Computed values

* monoclinic AlSc$_3$O$_6$ (C2/m, No. 12), neutral vacant oxygen site (3-fold site), supercell size: 40 atoms, reference: pure elements: r2SCAN+rVV10 (remark: doubtful: it includes the strain energy of another functional's geometry) defect formation energy 6.8 eV
* monoclinic Pt$_{11}$W$_3$ (Pm, No. 6), neutral vacant tungsten site (site 2 of 2), 28-atom simulation cell, Pt-rich chemical potentials: rMS-RPBEl (remark: doubtful: it includes the strain energy of another functional's geometry) defect formation energy 1.2 eV
* Ti2Se3 (P21/m), neutral Ti vacancy (site 2 of 2), 30-atom cell, Se-rich: GGA-PBEsol defect formation energy -0.5 eV
* rhombohedral CsCO$_3$ (R-3c, No. 167), neutral vacant oxygen site, supercell size: 40 atoms, reference: pure elements: DFT-LDA (remark: doubtful: it includes the strain energy of another functional's geometry) defect formation energy -1.3 eV
* tetragonal GaYSr (P4/nmm, No. 129), neutral interstitial hydrogen, supercell size: 24 atoms, reference: pure elements: HSE (remark: doubtful: it includes the strain energy of another functional's geometry) defect formation energy -0.3 eV
* tetragonal YCaSe$_2$F (P4/nmm, No. 129), neutral vacant selenium site (next to 1 Y), supercell size: 30 atoms, reference: pure elements: SevenNet-0 (machine-learned potential) defect formation energy 1.8 eV
* hexagonal AuSrSi (P6$_3$/mmc, No. 194), neutral silicon-on-gold antisite defect, supercell size: 24 atoms, reference: pure elements: HSE (remark: doubtful: it includes the strain energy of another functional's geometry) defect formation energy -0.3 eV
* rhombohedral AuPd$_6$Ba$_2$B (R-3m, No. 166), neutral palladium-on-gold antisite defect, supercell size: 40 atoms, reference: pure elements: mBEEF (remark: doubtful: it includes the strain energy of another functional's geometry) defect formation energy 0.7 eV
* trigonal Zn$_3$PdY$_3$Si$_2$ (P31m, No. 157), neutral vacant zinc site, supercell size: 27 atoms, reference: pure elements: GGA-PBEsol defect formation energy 1.8 eV
* monoclinic ordered Ta$_{0.875}$Nb$_{0.125}$C (P2/m, No. 10), neutral vacant tantalum site (site 3 of 5), supercell size: 32 atoms, reference: pure elements: r2SCAN-L (remark: doubtful: it includes the strain energy of another functional's geometry) defect formation energy 3.8 eV
* triclinic K$_2$B$_2$S$_7$ (P-1, No. 2), neutral vacant sulfur site (site 2 of 4), supercell size: 44 atoms, reference: pure elements: HSE (remark: doubtful: it includes the strain energy of another functional's geometry) defect formation energy 0.8 eV
* MgRuNiGa (F-43m), neutral Ni-on-Mg antisite, 32-atom cell, from the pure elements: r2SCAN+rVV10 (remark: doubtful) defect formation energy 0.4 eV
* monoclinic Mo$_3$NbS$_3$Se$_5$ (Cm, No. 8), neutral vacant sulfur site (next to 3 Mo), supercell size: 24 atoms, reference: pure elements: r²SCAN (remark: doubtful: it includes the strain energy of another functional's geometry) defect formation energy 3.4 eV
* tetragonal In$_2$Y$_4$O (I4/mmm, No. 139), neutral vacant oxygen site, supercell size: 35 atoms, reference: pure elements: r²SCAN defect formation energy 6.5 eV
* hexagonal Bi (P6$_3$/mmc, No. 194), neutral lattice vacancy, supercell size: 32 atoms, reference: pure elements: r²SCAN defect formation energy 1.4 eV [observed: Bi (rhombohedral, R-3m): vacancy formation energy 0.35 eV]
* monoclinic BiY$_6$Se$_5$ (C2/m, No. 12), neutral vacant selenium site (site 1 of 3), supercell size: 36 atoms, reference: pure elements: PET-OMat-S (machine-learned potential) defect formation energy 3.7 eV
* Ni2Se3 (R-3c), neutral Se vacancy, 30-atom cell, Ni-rich: vdW-DF-cx (remark: doubtful: it includes the strain energy of another functional's geometry) defect formation energy 1.4 eV
* hexagonal CuPdSr$_2$As$_2$ (P-6m2, No. 187), neutral palladium-on-copper antisite defect, supercell size: 24 atoms, reference: pure elements: HSE (remark: doubtful: it includes the strain energy of another functional's geometry) defect formation energy -0.3 eV
* GaAlS3, neutral S vacancy (next to 3 Al and 1 Ga) in a sheet, 20-atom cell, from the pure elements: BLYP (remark: doubtful: it includes the strain energy of another functional's geometry) defect formation energy 2.1 eV
* tetragonal Mo$_2$Ta (P4/mmm, No. 123), neutral vacant molybdenum site (next to 8 Mo), 24-atom simulation cell, Ta-rich chemical potentials: r²SCAN defect formation energy 4.3 eV
* orthorhombic NbTa$_2$N$_3$ (Amm2, No. 38), neutral vacant niobium site, supercell size: 30 atoms, reference: pure elements: r²SCAN defect formation energy 3.8 eV
* InAl7N8 (Cm), neutral Al vacancy (site 4 of 5), 32-atom cell, from the pure elements: r2SCAN+D3(BJ)-ATM defect formation energy 9.4 eV
* tetragonal ScCaSb (P4/nmm, No. 129), neutral scandium-on-calcium antisite defect, supercell size: 24 atoms, reference: pure elements: PET-MAD-S 1.6 (machine-learned potential) defect formation energy 0.5 eV
* monoclinic Ta$_5$ZrC$_6$ (P2/m, No. 10), neutral vacant carbon site (site 3 of 4), supercell size: 24 atoms, reference: pure elements: PET-OMat-S (machine-learned potential) defect formation energy 0.4 eV
* monoclinic TiNb$_3$Hf$_3$C$_7$ (Cm, No. 8), neutral carbon interstitial, supercell size: 42 atoms, reference: pure elements: r2SCAN+SOC (remark: doubtful: it includes the strain energy of another functional's geometry) defect formation energy 3.3 eV
* cubic Mg$_2$Ca$_6$N (Fm-3m, No. 225), neutral vacant calcium site, supercell size: 36 atoms, reference: pure elements: r²SCAN defect formation energy 1.4 eV
* monoclinic PtHf$_{10}$Sb$_5$ (C2, No. 5), neutral vacant antimony site (next to 10 Hf), supercell size: 32 atoms, reference: pure elements: SCAN+rVV10 (remark: doubtful: it includes the strain energy of another functional's geometry) defect formation energy 4.3 eV
* tetragonal ordered ZrPdCuGa$_{0.5}$Al$_{0.5}$ (P-4m2, No. 115), neutral vacant copper site, supercell size: 32 atoms, reference: pure elements: optPBE-vdW (remark: doubtful: it includes the strain energy of another functional's geometry) defect formation energy 0.4 eV
* H4CoO2Br2 (C2/m), neutral O interstitial, 27-atom cell, from the pure elements: r²SCAN (remark: doubtful: it includes the strain energy of another functional's geometry) defect formation energy 0.7 eV
* tetragonal Pt$_3$Y$_2$MgGe$_4$ (P-4m2, No. 115), neutral vacant yttrium site, supercell size: 30 atoms, reference: pure elements: PET-MAD-S 1.6 (machine-learned potential) defect formation energy 4.2 eV
* monoclinic ordered Sn$_{0.6}$Ge$_{0.3}$Si$_{0.1}$ (Cm, No. 8), neutral vacant tin site (site 3 of 6), supercell size: 30 atoms, reference: pure elements: SevenNet-0 (machine-learned potential) defect formation energy 0.6 eV
* InSe$_2$, neutral selenium-on-indium antisite defect in a sheet, 24-atom simulation cell, In-rich chemical potentials: SevenNet-l3i5 (machine-learned potential) defect formation energy 2.4 eV